Task: estimate the r²SCAN+rVV10 result for a shorted capacitor of polar (Pca21) ZrO2 (001) between Ir(111) electrodes (8 cation planes thick, fcc Ir strained to fit the film, abrupt single-domain model, polarization counted from cubic fluorite, at the interface that the polarization points away from) (remark: not checked against measurements; the electrode is strained by up to 6.2%; the film reconstructed here).
Answer: d(outermost film cations–first electrode plane) 3.12 Å, buckling Δz of the first electrode plane 0.15 Å, areal Bader charge density of the nearer half of the electrode 1.07 e/nm², ⟨q_Bader⟩ of the film's outermost O atoms -1.15 e and maximum protrusion of film oxygen beyond the film's outermost cations 1.18 Å

Q: What does r²SCAN+rVV10 give for a tetragonal P4mm BaTiO₃(001) ferroelectric capacitor with Pt(001) electrodes under short-circuit boundary conditions (17 cation planes thick, ending in TiO2, at -3% biaxial strain, fcc Pt strained to fit the film, abrupt single-domain model, at the interface that the polarization points toward) (remark: not checked against measurements)?
A: The d(outermost film cations–first electrode plane) is 2.01 Å, the buckling Δz of the first electrode plane is 0.00 Å, the areal Bader charge density of the nearer half of the electrode is -1.09 e/nm², the ⟨q_Bader⟩ of the film's outermost O atoms is -1.16 e and the maximum protrusion of film oxygen beyond the film's outermost cations is -0.27 Å.

Task: estimate the r²SCAN+rVV10 result for a shorted capacitor of tetragonal (P4mm) KNbO3 (001) between NbO2-ended SrNbO3(001) electrodes (17 cation planes thick, ending in KO, cubic perovskite SrNbO3 strained to fit the film, abrupt single-domain model, polarity named as it started, at the interface that the polarization points toward) (remark: not checked against measurements; the film lost most of its polarization as it relaxed).
Answer: d(outermost film cations–first electrode plane) 2.20 Å, buckling Δz of the first electrode plane 0.24 Å, areal Bader charge density of the nearer half of the electrode 2.52 e/nm², ⟨q_Bader⟩ of the film's outermost O atoms -1.20 e and maximum protrusion of film oxygen beyond the film's outermost cations 0.19 Å

Q: What does r²SCAN+rVV10 give for an MFM capacitor at V = 0 (film: Pca21 Hf₀.₅Zr₀.₅O₂ (111), both electrodes: Ru (0001)) (6 cation planes thick, ordered alloy, hcp Ru strained to fit the film, abrupt single-domain model, polarization counted from cubic fluorite, with 1 O removed for each outermost cation at its top interface, polarized toward the top interface, at the interface that the polarization points away from) (remark: not checked against measurements)?
A: The d(outermost film cations–first electrode plane) is 2.87 Å, the buckling Δz of the first electrode plane is 0.15 Å, the areal Bader charge density of the nearer half of the electrode is 1.14 e/nm², the ⟨q_Bader⟩ of the film's outermost O atoms is -1.24 e and the maximum protrusion of film oxygen beyond the film's outermost cations is 0.95 Å.

Q: What does r²SCAN+rVV10 give for wurtzite GaN(0001) sandwiched between short-circuited N-terminated WN(0001) electrodes (8 cation planes thick, NiAs-type WN strained to fit the film, abrupt single-domain model, at the interface that the polarization points away from) (remark: not checked against measurements; an electrode reconstructed)?
A: The d(outermost film cations–first electrode plane) is 3.28 Å, the buckling Δz of the first electrode plane is 0.33 Å, the areal Bader charge density of the nearer half of the electrode is 2.83 e/nm², the ⟨q_Bader⟩ of the film's outermost N atoms is -1.51 e and the maximum protrusion of film nitrogen beyond the film's outermost cations is 0.73 Å.

Q: What does r²SCAN+rVV10 give for the Rh(111)/w-GaN(0001)/Rh(111) capacitor in short circuit (8 cation planes thick, fcc Rh strained to fit the film, abrupt single-domain model, at the interface that the polarization points toward) (remark: not checked against measurements)?
A: The d(outermost film cations–first electrode plane) is 2.30 Å, the buckling Δz of the first electrode plane is 0.10 Å, the areal Bader charge density of the nearer half of the electrode is -2.29 e/nm², the ⟨q_Bader⟩ of the film's outermost N atoms is -1.56 e and the maximum protrusion of film nitrogen beyond the film's outermost cations is -0.69 Å.

Task: estimate the r²SCAN+rVV10 result for an MFM capacitor at V = 0 (film: Pca21 Hf₀.₅Zr₀.₅O₂ (001), both electrodes: Ta (110)) (8 cation planes thick, ordered alloy, bcc Ta strained to fit the film, abrupt single-domain model, polarization counted from cubic fluorite, at the interface that the polarization points away from) (remark: not checked against measurements).
Answer: d(outermost film cations–first electrode plane) 2.87 Å, buckling Δz of the first electrode plane 0.22 Å, areal Bader charge density of the nearer half of the electrode 4.86 e/nm², ⟨q_Bader⟩ of the film's outermost O atoms -1.36 e and maximum protrusion of film oxygen beyond the film's outermost cations 1.63 Å

Q: What does r²SCAN+rVV10 give for a Pca2_1 ZrO₂(111) ferroelectric capacitor with Mo(111) electrodes under short-circuit boundary conditions (6 cation planes thick, bcc Mo strained to fit the film, abrupt single-domain model, polarization counted from cubic fluorite, at the interface that the polarization points away from) (remark: not checked against measurements; the electrode is strained by up to 6.8%)?
A: The d(outermost film cations–first electrode plane) is 2.52 Å, the buckling Δz of the first electrode plane is 0.14 Å, the areal Bader charge density of the nearer half of the electrode is 2.61 e/nm², the ⟨q_Bader⟩ of the film's outermost O atoms is -1.30 e and the maximum protrusion of film oxygen beyond the film's outermost cations is 1.28 Å.

Q: What does r²SCAN+rVV10 give for a P4mm KNbO₃(001) ferroelectric capacitor with MoO₂-terminated SrMoO₃(001) top and bottom electrodes in short circuit (17 cation planes thick, ending in KO, cubic perovskite SrMoO3 strained to fit the film, abrupt single-domain model, at the interface that the polarization points away from) (remark: not checked against measurements)?
A: The d(outermost film cations–first electrode plane) is 2.06 Å, the buckling Δz of the first electrode plane is 0.13 Å, the areal Bader charge density of the nearer half of the electrode is 1.31 e/nm², the ⟨q_Bader⟩ of the film's outermost O atoms is -1.09 e and the maximum protrusion of film oxygen beyond the film's outermost cations is 0.10 Å.

Q: What does r²SCAN+rVV10 give for an MFM capacitor at V = 0 (film: Pca21 Hf₀.₅Zr₀.₅O₂ (001), both electrodes: Mo (110)) (8 cation planes thick, ordered alloy, bcc Mo strained to fit the film, abrupt single-domain model, polarization counted from cubic fluorite, with La in place of all the outermost cations and 1/2 O removed for each outermost cation at its top interface, polarized away from the top interface, at the interface that the polarization points away from) (remark: not checked against measurements; the film reconstructed here)?
A: The d(outermost film cations–first electrode plane) is 3.17 Å, the buckling Δz of the first electrode plane is 0.43 Å, the areal Bader charge density of the nearer half of the electrode is 1.58 e/nm², the ⟨q_Bader⟩ of the film's outermost O atoms is -1.20 e and the maximum protrusion of film oxygen beyond the film's outermost cations is 1.88 Å.

Task: estimate the r²SCAN+rVV10 result for the Pt(111)/w-Al₀.₆₇Sc₀.₃₃N(0001)/Pt(111) capacitor in short circuit (8 cation planes thick, ordered alloy with zigzag chains of the rarer cation, fcc Pt strained to fit the film, abrupt single-domain model, with 1/3 N added for each outermost cation at its top interface, polarized toward the top interface, at the interface that the polarization points away from) (remark: not checked against measurements).
Answer: d(outermost film cations–first electrode plane) 2.58 Å, buckling Δz of the first electrode plane 0.38 Å, areal Bader charge density of the nearer half of the electrode 0.62 e/nm², ⟨q_Bader⟩ of the film's outermost N atoms -1.82 e and maximum protrusion of film nitrogen beyond the film's outermost cations 0.50 Å

Task: estimate the r²SCAN+rVV10 result for a P4mm BaTiO₃(001) ferroelectric capacitor with RuO₂-terminated SrRuO₃(001) top and bottom electrodes in short circuit (17 cation planes thick, ending in BaO, cubic perovskite SrRuO3 strained to fit the film, abrupt single-domain model, with Sr in place of all the outermost cations at its top interface, polarized toward the top interface, at the interface that the polarization points toward) (remark: not checked against measurements).
Answer: d(outermost film cations–first electrode plane) 1.89 Å, buckling Δz of the first electrode plane 0.04 Å, areal Bader charge density of the nearer half of the electrode -2.01 e/nm², ⟨q_Bader⟩ of the film's outermost O atoms -1.18 e and maximum protrusion of film oxygen beyond the film's outermost cations -0.07 Å

Task: estimate the r²SCAN+rVV10 result for a short-circuited IrAl(110)/ZrO₂(001)/IrAl(110) capacitor with a ferroelectric Pca2_1 film (8 cation planes thick, CsCl-type IrAl strained to fit the film, abrupt single-domain model, polarization counted from cubic fluorite, at the interface that the polarization points away from) (remark: not checked against measurements; the film reconstructed here).
Answer: d(outermost film cations–first electrode plane) 2.74 Å, buckling Δz of the first electrode plane 0.49 Å, areal Bader charge density of the nearer half of the electrode 3.81 e/nm², ⟨q_Bader⟩ of the film's outermost O atoms -1.39 e and maximum protrusion of film oxygen beyond the film's outermost cations 1.53 Å

Task: estimate the r²SCAN+rVV10 result for a shorted metal-ferroelectric-metal structure of Pca2_1 ZrO₂(001) with N-terminated MoN(0001) as top and bottom electrodes (8 cation planes thick, NiAs-type MoN strained to fit the film, abrupt single-domain model, polarization counted from cubic fluorite, at the interface that the polarization points toward) (remark: not checked against measurements; the electrode is strained by up to 7.6%; an electrode reconstructed; the film reconstructed here).
Answer: d(outermost film cations–first electrode plane) 1.79 Å, buckling Δz of the first electrode plane 0.30 Å, areal Bader charge density of the nearer half of the electrode -4.73 e/nm², ⟨q_Bader⟩ of the film's outermost O atoms -1.06 e and maximum protrusion of film oxygen beyond the film's outermost cations 0.45 Å

Q: What does r²SCAN+rVV10 give for a wurtzite-type AlN(0001) capacitor with O-terminated RuO₂(101) electrodes at zero bias (8 cation planes thick, rutile RuO2 strained to fit the film, single domain, at the interface that the polarization points toward) (remark: not checked against measurements; an electrode reconstructed; an interface reacted)?
A: The d(outermost film cations–first electrode plane) is 1.66 Å, the buckling Δz of the first electrode plane is 0.08 Å, the areal Bader charge density of the nearer half of the electrode is -6.46 e/nm², the ⟨q_Bader⟩ of the film's outermost N atoms is -2.37 e and the maximum protrusion of film nitrogen beyond the film's outermost cations is -0.41 Å.

Task: estimate the r²SCAN+rVV10 result for a wurtzite-type ZnO(0001) capacitor with O-terminated RuO₂(101) electrodes at zero bias (8 cation planes thick, rutile RuO2 strained to fit the film, abrupt single-domain model, at the interface that the polarization points toward) (remark: not checked against measurements).
Answer: d(outermost film cations–first electrode plane) 1.74 Å, buckling Δz of the first electrode plane 0.18 Å, areal Bader charge density of the nearer half of the electrode -3.00 e/nm², ⟨q_Bader⟩ of the film's outermost O atoms -1.26 e and maximum protrusion of film oxygen beyond the film's outermost cations -0.46 Å